Computed values

compound	system	method	remark	result
MoCl₅ on hydroxylated bixbyite In₂O₃(111) with 3.4 bridging OH per nm²	0.56 intact molecules per nm²	HSE06-D3//r2SCAN+rVV10	not checked against measurements; partly dissociated, with a bond stretched by over 18%; at best metastable, as a reacted form is lower in r2SCAN+rVV10; a bond of the surface opens	adsorption energy (negative if bound) -4.02 eV
SiH₃N(CH₃)₂ adsorbed on Si-terminated Mo₃Si(110) precovered with 14.8 F per nm²	in-plane cell area 1.35 nm²	r2SCAN+rVV10//rev-vdW-DF2	the same calculation in rev-vdW-DF2 missed its lab check on clean surfaces; the surface itself rearranges; the layer rearranges into a lower form than its reference; an adsorbed state may be short-lived; it may split as it lands; may include a further rebuilding of the surface	adsorption energy (negative if bound) -0.67 eV
Pt(MeCp)Me3 adsorbed on Ge(100)-(2×1), with one OH and one H on each dimer, and every OH on the same side of the row	coverage 0.78 per nm², intact	HSE06-D3//r2SCAN+rVV10	not checked against measurements	adsorption energy (negative if bound) -0.74 eV
atomic I adsorbed on Co/Si-terminated CoSi(100) precovered with 1.3 iPr-amd per nm²	1.56 nm² cell, iPr-amd: N,N'-diisopropylacetamidinate	RPBE//rev-vdW-DF2	the same calculation in rev-vdW-DF2 missed its lab check on clean surfaces	adsorption energy (negative if bound) -1.92 eV
Al(C₂H₅)₃ on Al-terminated θ-CuAl₂(001) with 6.2 preadsorbed I atoms per nm²	in-plane cell area 1.46 nm²	r2SCAN+rVV10//rev-vdW-DF2	the same calculation in rev-vdW-DF2 missed its lab check on clean surfaces	adsorption energy (negative if bound) -0.70 eV
Rh(100) with adsorbed O₂	-	r2SCAN+rVV10//rev-vdW-DF2	the same calculation in rev-vdW-DF2 missed its lab check	adsorption energy (negative if bound) -1.91 eV; formation energy (against H2O(g) and H2(g)) 3.06 eV
CO2 adsorbed on Ru/Si-terminated CsCl-type RuSi(110) precovered with 6.2 CO per nm²	in-plane cell area 0.97 nm²	RPBE//rev-vdW-DF2	the same calculation in rev-vdW-DF2 missed its lab check on clean surfaces	adsorption energy (negative if bound) 0.10 eV; change in adsorption energy from the clean surface (positive if weaker) 0.02 eV
RuCp2 adsorbed on hydroxylated monoclinic ZrO2(-111), with 2.3 terminal OH, 2.3 bridging OH and 2.3 H2O per nm²	0.75 intact molecules per nm²	HSE06-D3//r2SCAN+rVV10	not checked against measurements	adsorption energy (negative if bound) -0.94 eV